Computed values

formula, case, functional, remark, Ge doping energy ΔE with uptake of GeO₂ (rutile) and release of HfO₂ (monoclinic) [eV per Ge], doping-induced shift of the dopant-side vacuum level relative to the far-side vacuum level [eV]
"freestanding (010)-oriented Hf₀.₅Zr₀.₅O₂ thin film 6 cation layers thick, cut from the ferroelectric orthorhombic Pca2_1 phase", "polar axis c, Hf and Zr in alternate planes, 2×1 cell, bare, doped with 1 Ge for Hf per 53 Å² cell, dopants in the second cation layer", PBEsol on r²SCAN+rVV10 geometries, not checked against measurements, -0.166, 0.14